Computed values

| Crystal | Space group | System | Theory | Result |
|---|---|---|---|---|
| InScGeSiO<sub>7</sub> | No. 1 | neutral point defect V<sub>O</sub> (site 5 of 7), 33-atom cell | DFT-PBEsol | avg. 1NN radial relaxation around the defect (+ outward, − inward) -0.367 Å; greatest distance moved by any host atom 0.539 Å |
| chalcopyrite InLiTe<sub>2</sub> | - | point defect Ga<sub>In</sub>, 1 in 8 | DFT-r2SCAN | substitution energy 0.19 eV |